formula  case  method  remark  calculated first moment of the Sb s gap-state energy referenced to the VBM [eV]  calculated lowest energy of the Sb-derived s level in the gap, relative to the valence band maximum [eV]  calculated Sb s in-gap band maximum above the valence-band maximum [eV]  percentage occupation of the Sb s level in the gap [%]  fraction of the Sb s level in the band gap residing on Sb [%]
R3m-phase InGaZnO4 doped on the Ga site at Sb/(Sb + Ga) = 11.1 at.% (1.4×10²¹ Sb atoms/cm³)  crystal with separate Ga and Zn layers, neutral dopants in a periodic supercell, undoped r2SCAN lattice parameters, Cs site symmetry, without SOC  r2SCAN meta-GGA  not checked against measurements; another form is close in energy, and other methods may prefer it  1.65  1.46  1.75  100  30